First-principles data

| Crystal | Case | Theory | Remark | Result |
|---|---|---|---|---|
| gaseous SbCl5 | name: antimony pentachloride | ωB97M-V//ωB97X-D3(BJ) | - | Cl 3p contribution to the orbital from which the electron is removed in vertical ionisation 100 %; root-mean-square orbital radius r$_{rms}$ of the electron removed by vertical ionization 2.4 Å |
| InGaZnO$_{4}$ (amorphous, bare surface) | surface O atom (bonded to 2 Ga, and to Zn of the adsorbate; 0.3 Å below the adsorbate-free surface's top heavy atom) beside intact adsorbed ZnMe2, coverage 0.86 × 10¹⁴ cm⁻² | r2SCAN+rVV10 | one small patch, and a learned potential made the glass; at best metastable, as a reacted form is lower | shortest O-Ga bond distance 1.87 Å; maximum bond distance r$_{max}$(O–Ga) 1.88 Å; d(O–Zn_ads) 2.08 Å |